Computed values

Task: estimate the PBEsol+DMFT result for RhTa (Pm3̄m).
Answer: largest lasting magnetic moment of any d shell in the paramagnetic regime 0.119 Bohr magnetons, maximum instantaneous local moment of a d shell 1.258 Bohr magnetons and quasi-particle mass in units of the bare band mass 1.077

Task: estimate the AM05 result for Nb₃Si₂ (P4/mbm) (15 GPa).
Answer: computed energy gap 0.0 eV

Q: What does RPA@r2SCAN give for CrRuV₄ (P4/mmm)?
A: The ΔE_f is -0.2 eV atom⁻¹.

Task: estimate the SCAN+rVV10 result for CaHF (P-43m).
Answer: V/N 13 Å³ per atom

Task: estimate the DFT-PBEsol result for MgNV₃ (Pm3̄m).
Answer: elastic stiffness c44 51.36 GPa, maximum local spin moment 0.078 Bohr magnetons and isotropic Poisson ratio (VRH) 0.383

Q: What does SOGGA give for Al₂Co₂HfIr₂Re (P4̄m2)?
A: The density of states within about 0.2 eV of the Fermi energy is 0.776 states/eV per atom, the near-E_F spin polarization is 17.37 % and the maximum local spin moment is 0.288 Bohr magnetons.

Q: What does DFT-r2SCAN give for ordered Mg₀.₅Cd₁.₅TaPd₉ (I4mm)?
A: The density of states within about 0.4 eV of the Fermi energy is 0.638 states/eV per atom.

Q: What does r2SCAN+D3(BJ) give for CF₃I₃Si (C2/m) (3 GPa) (remark: doubtful)?
A: The electron band mass is 0.89 m0.

Task: estimate the EAM (force field) result for AgCoNi₆ (P2/m).
Answer: V/N 12 Å³ per atom

Task: estimate the DFT-PBEsol result for CdCu₂O₃ (Cmmm).
Answer: lowest q = 0 optical phonon frequency ν_opt (minus sign if imaginary) -150.6 cm^-1

Task: estimate the PET-MAD-S 1.6 (machine-learned potential) result for Au4Cu3 (I4/mmm) (remark: doubtful: it relaxed to a cell whose proportions differ from the given one's by over 8%).
Answer: elastic stiffness c44 49.09 GPa, isotropic Poisson ratio (VRH) 0.385, speed of sound (longitudinal, polycrystalline) 3.292 km/s, aggregate shear-wave velocity V_S 1.427 km/s and Debye temperature (elastic) 194.1 K

Q: What does DFT-r2SCAN give for C₂Hf₃ScTe₂ (P6̄m2)?
A: The theoretical density is 10.10 g/cm3, the average nearest-neighbor distance ⟨d_NN⟩ is 2.484 angstrom, the cell length a is 3.525 angstrom and the unit-cell edge length c is 26.27 angstrom.

Task: estimate the DFT-r2SCAN result for AsCa₂PPbSn (P4mm) ((001)-plane biaxial strain: +1%).
Answer: perpendicular strain ε_⊥ along the (001) normal -0.402 %

Q: What does DFT-PBEsol give for HfNi₄S₄ (I4̄2m)?
A: The V/N is 16 Å³ per atom.

Q: What does DFT-PBEsol give for CuGeF6 (R-3)?
A: The magnetic moment per atom is 0.1 μB/atom.

Task: estimate the DFT-PBEsol result for MgZn4SSe4 (I-4m2).
Answer: Debye temperature (elastic) 274.2 K

Q: What does vdW-DF3-opt2 give for Rn (P6₃/mmc)?
A: The bulk modulus K is 4 GPa.

Experiment gives unstrained LuTaO4 (phase not stated) a density of 9.75 g/cm³.
Q: What does DFT-HSE06 give for M-type LuTaO4 (C2/c) (-1% biaxial strain in the (100) plane)?
A: The cell length a is 6.914 angstrom, the b-axis lattice constant is 10.76 angstrom, the unit-cell edge length c is 4.979 angstrom, the theoretical density is 9.854 g/cm3, the average nearest-neighbor distance ⟨d_NN⟩ is 1.954 angstrom and the distance from tantalum to the closest atom in its first coordination shell is 1.859 angstrom.

Task: estimate the r2SCAN+rVV10 result for C₄H₈N₂S₂ (C2/c) (4 GPa).
Answer: electron band mass 1.66 m0

Q: What does DFT-r2SCAN give for TiMnCoPt (Pmmm) (remark: doubtful: it relaxed to a cell whose proportions differ from the given one's by over 8%)?
A: The magnetic moment per atom is 1.0 μB/atom.

Task: estimate the MS1 result for Cs₂Te₅ (C2/m).
Answer: m_h* (harmonic average over directions) 0.504 m0

Q: What does TM give for Ga₈HfMn₃ (P3m1) (1.5 GPa)?
A: The magnetic moment per atom is 0.9 μB/atom.

Q: What does PBEsol+DMFT give for As₂CrMn (Pmn2₁) ((100) biaxial strain, ε_∥ = +1%, ε_⊥ = 0)?
A: The largest lasting magnetic moment of any d shell in the paramagnetic regime is 1.888 Bohr magnetons and the maximum instantaneous local moment of a d shell is 2.580 Bohr magnetons.

Q: What does DFT (LDA) give for Pd₄Sc₃Zn₂ (C2/m) (remark: doubtful: it includes the strain energy of another functional's geometry)?
A: The ΔE_f is -0.8 eV atom⁻¹.